Simulation summary

orthorhombic Cu2GeSe3, (001) in-plane biaxial strain of +1%; GGA-PBEsol; minimum optical phonon frequency ω_min at the Γ point (imaginary modes negative) 51.83 cm-1
Lu2ZrRh [P4/mmm]; MS2; mean density of states in a window of roughly ±0.2 eV centred on E_F 1.034 states/eV per atom; average Fermi velocity 2.897 10⁵ m/s
Na2HgBr2Cl2 [Cmmm]; DFT-LDA; directional harmonic mean hole mass ⟨1/m_h*⟩⁻¹ 0.805 m₀
VCrIr3Mn3 [P-6m2], +2% uniaxial strain along [11-20], other dimensions held; SevenNet-l3i5 (machine-learned potential); strain energy per atom 3.804 meV/atom; axial stress under uniaxial loading (tensile positive) 4.493 GPa
Rb4PbP2 [R-3m]; r2SCAN+SOC; E_f -0.20 eV atom⁻¹
CrAu4 [I4/m]; GGA-PBEsol (remark: not the ground state); net magnetic moment μ 0.72 μB per atom
TaNb2TiC4 [P3m1]; PET-OMat-S (machine-learned potential) (remark: doubtful: the cell is unstable against strain in DFT); second-order elastic constant C11 241.7 GPa; second-order elastic constant C12 308.3 GPa; second-order elastic constant C13 83.43 GPa; second-order elastic constant C33 281.4 GPa; second-order elastic constant C44 95.02 GPa
Mg2STe [I-42d], at 3 GPa; vdW-DF-C09; computed minimum direct band gap 2.767 eV
PbSiC [P-3m1]; HSE (remark: without LO-TO splitting); ω_max(Γ) 1439 cm-1
YRuAl2 [Cmcm], on the lattice of YCoAl2; GGA-PBEsol; mean density of states in a window of roughly ±0.2 eV centred on E_F 0.641 states/eV per atom
B33 NiTi [Cmcm], -0.5% biaxial strain in the (001) plane; TM; mean density of states in a window of roughly ±0.2 eV centred on E_F 0.653 states/eV per atom; average Fermi velocity 2.167 10⁵ m/s
LaInTe2 [R3m], +2% uniaxial strain along [11-20]; vdW-DF; computed minimum direct band gap 1.699 eV
NbSi2 [P2_1/m]; LAK; computed E_gap 0.00 eV [expt.: NbSi2 (P6222): band gap 0 eV (a metal, no gap)]
ZnYGaSn [Pmmm]; GGA-PBEsol; E_f -0.50 eV atom⁻¹
YRu [P6_3/mmc]; MACE-MPA-0 (machine-learned potential); E_f -0.18 eV atom⁻¹
Rb2CdO2 [I4/mmm]; GGA-PBEsol; minimum optical phonon frequency ω_min at the Γ point (imaginary modes negative) 59.10 cm-1; mean clamped-ion dielectric constant 3.263; direction-averaged lattice contribution to the thermal conductivity at 300 K 1.977 W m⁻¹ K⁻¹; phonon thermal conductivity perpendicular to the c-axis at 300 K 1.552 W m⁻¹ K⁻¹; c-axis κ_lat at 300 K 2.828 W m⁻¹ K⁻¹; average lattice thermal conductivity of the isotopically pure crystal at 300 K 1.990 W m⁻¹ K⁻¹
NdInO [P4/nmm]; GGA-PBEsol; maximum local spin moment 2.963 μ_B; mean density of states in a window of roughly ±0.4 eV centred on E_F 2.143 states/eV per atom; spin polarisation near the Fermi level 81.85 %
ordered K0.5Li2.5Bi [P3m1]; r²SCAN; effective mass of electrons 0.11 m₀
ordered LiZnAs0.5P0.5 [Cm], +1.2% uniaxial deformation along [100]; r²SCAN; strain energy per atom 0.753 meV/atom; axial stress under uniaxial loading (tensile positive) 1.267 GPa
Mg2FeH6 [Fm-3m], pressurized to 20 GPa; B3LYP; computed minimum direct band gap 4.762 eV
HfZrTiTe6 [P3m1]; DFT-LDA; mean density of states in a window of roughly ±0.2 eV centred on E_F 0.397 states/eV per atom
VRh2Sn [I4/mmm]; r2SCAN+SOC; mean density of states in a window of roughly ±0.4 eV centred on E_F 0.685 states/eV per atom; maximum local spin moment 1.709 μ_B; maximum on-site orbital magnetic moment (absolute value) 0.012 μ_B
Ru3Ni [P-6m2]; HSE (remark: doubtful: it includes the strain energy of another functional's geometry); E_f 0.15 eV atom⁻¹
Ga6P3Sb2As [Cm]; r²SCAN; directional harmonic mean hole mass ⟨1/m_h*⟩⁻¹ 0.178 m₀; formation energy referenced to the Cm phases of Ga2PAs and Ga2PSb 3.595 meV/atom
CoAg7 [I4/mmm]; GGA-PBEsol (remark: not the ground state); net magnetic moment μ 0.21 μB per atom
MoCu2Au2 [P-3m1]; r²SCAN; minimum optical phonon frequency ω_min at the Γ point (imaginary modes negative) 26.89 cm-1
cristobalite-type AlPO4 [I-4], -3% biaxial strain in the (001) plane, other dimensions held; DFT-LDA; computed E_gap 5.85 eV [expt.: unstrained AlPO4 (phase not stated): optical gap 8.1 eV]
TiMoSi3C5 [P3m1], (0001) in-plane biaxial strain of +2%; r²SCAN; mean density of states in a window of roughly ±0.2 eV centred on E_F 0.303 states/eV per atom; strain energy per atom 12.46 meV/atom; half-trace of the in-plane stress tensor (compression negative) 8.498 GPa
TaWS3Te [P3m1], +3% uniaxial deformation along [1-100]; DFT-LDA; mean density of states in a window of roughly ±0.2 eV centred on E_F 0.447 states/eV per atom
ordered Zr0.5Ti1.5BS [P3m1]; GGA-PBEsol; minimum optical phonon frequency ω_min at the Γ point (imaginary modes negative) 135.2 cm-1; 300 K lattice-scattering resistivity in the basal plane 22.97 μΩ·cm; phonon contribution to the c-axis resistivity at 300 K 76.48 μΩ·cm; dimensionless electron–phonon coupling λ_el-ph 0.404; electron mean free path λ (300 K) 4.557 nm
AgZnAlSe3 [P1]; TASK; computed E_gap 2.12 eV
Li2CdGeSe2Te2 [Fmm2], -1% biaxial strain in the (010) plane; HSE (remark: without LO-TO splitting); ω_max(Γ) 367 cm-1